First-principles data

Formula & Symmetry & System & Theory & Result \\
\hline
monoclinic WO3 (001) & P21/c & - & r2SCAN & adsorption energy of H2O by r2SCAN -0.99 eV; adsorption energy of NH3 by r2SCAN -1.29 eV; adsorption energy of H2O less that of NH3 by r2SCAN 0.30 eV \\
CoIrSi2 & P21/m & (011) surface, slab: large & r2SCAN & adsorption energy of H2O by r2SCAN -0.66 eV; adsorption energy of NH3 by r2SCAN -1.23 eV; adsorption energy of H2O less that of NH3 by r2SCAN 0.56 eV \\
Co32IrB31 (110) & Cm & slab: large & r2SCAN & adsorption energy of H2O by r2SCAN -0.78 eV \\
Ir2AgSn (110) & Fm-3m & slab: large & r2SCAN & adsorption energy of H2O by r2SCAN -0.34 eV; adsorption energy of NH3 by r2SCAN -0.95 eV; adsorption energy of H2O less that of NH3 by r2SCAN 0.60 eV \\
WRe2Ni9 & P63/mmc & (0001) surface, slab: large & r2SCAN & adsorption energy of H2O by r2SCAN -0.81 eV; adsorption energy of NH3 by r2SCAN -1.40 eV; adsorption energy of H2O less that of NH3 by r2SCAN 0.59 eV \\
Cu29O16 (01-12) & R-3m & slab: large & r2SCAN & adsorption energy of H2O by r2SCAN -1.03 eV; adsorption energy of NH3 by r2SCAN -1.47 eV; adsorption energy of H2O less that of NH3 by r2SCAN 0.44 eV \\
α-WB & I41/amd & slab: large & r2SCAN & adsorption energy of H2O by r2SCAN -0.74 eV \\
Ni21Pd7B & R-3 & (4-3-11) surface, slab: large & r2SCAN & adsorption energy of H2O by r2SCAN -0.97 eV; adsorption energy of NH3 by r2SCAN -1.40 eV; adsorption energy of H2O less that of NH3 by r2SCAN 0.43 eV \\
MgPt5Ag2 (001) & P2/m & slab: large & r2SCAN & adsorption energy of H2O by r2SCAN -0.30 eV; adsorption energy of NH3 by r2SCAN -0.83 eV; adsorption energy of H2O less that of NH3 by r2SCAN 0.53 eV \\
NiAg27Al4 & Pm-3m & (111) surface, slab: large & r2SCAN & adsorption energy of H2O by r2SCAN -0.47 eV; adsorption energy of NH3 by r2SCAN -0.93 eV; adsorption energy of H2O less that of NH3 by r2SCAN 0.46 eV \\
Co4OsPt3 & P-6m2 & (0001) surface & r2SCAN & adsorption energy of H2O by r2SCAN -0.49 eV \\
tetragonal MoSi2 (001) & - & slab: large & r2SCAN & adsorption energy of H2O by r2SCAN -0.32 eV \\